NbIrCu<sub>4</sub> intermetallic (space group F-43m, cubic) by r2SCAN+rVV10 → density of electronic states g(E) within roughly 0.4 eV on either side of the Fermi level 0.320 states/eV per atom
monoclinic ordered CdSe$_{0.125}$S$_{0.125}$Te$_{0.75}$ (space group Pm) by r2SCAN → average volume per atom 33.1 Å3/atom
In<sub>5</sub>N<sub>2</sub>PAs<sub>2</sub> (space group Imm2, orthorhombic), neutral vacant In site (next to 2 As and 2 P), calculated in a cell of 30 atoms by HSE06 → density of electronic states g(E) within roughly 0.4 eV on either side of the Fermi level 0.230 states/eV per atom
Ca<sub>3</sub>Mg<sub>2</sub>Ag intermetallic (space group P4/mmm, tetragonal), (110) surface, 10.5 Å thick layer by r2SCAN → electron work function 2.98 eV
PdAuAg intermetallic (space group C2, monoclinic), (100) surface, 4.6 Å thick layer by HSE06 → density of electronic states g(E) within roughly 0.2 eV on either side of the Fermi level 0.285 states/eV per atom
PuOI (space group P4/nmm) by sX-LDA → highest spin magnetic moment among all atomic sites 5.031 μ_B
Ta<sub>3</sub>Ru<sub>4</sub>Al intermetallic (space group R-3m, rhombohedral), (11-20) surface, 10.9 Å thick layer by r2SCAN → calculated electronic band gap 0.00 eV
La<sub>7</sub>Ir<sub>2</sub>Te<sub>2</sub> (lanthanum iridium telluride) (space group Imm2, orthorhombic), neutral Te on the Ir site, pure-element reservoirs, 33-atom supercell by r2SCAN → defect formation enthalpy ΔH<sub>f</sub> -1.16 eV
CoAl (cobalt aluminide) (space group P2<sub>1</sub>3, cubic), (001) surface, 4.5 Å thick layer by PBEsol → γ<sub>surf</sub> 2.16 J m-2
Y4BiTe3 (space group I4/mmm), (100) surface, 6.1 Å film by HSE12s → calculated electronic band gap 0.00 eV
hexagonal YGaO<sub>3</sub> (space group P6<sub>3</sub>cm, hexagonal), substitutional Re on the Ga site, 1 of 6 replaced by SCAN+rVV10 (remark: doubtful: it includes the strain energy of another functional's geometry) → substitution energy E<sub>sub</sub> 4.56 eV
SrHN(110) slab (space group I4mm, tetragonal), 13.2 Å thick layer by r2SCAN → γ<sub>surf</sub> 0.28 J m-2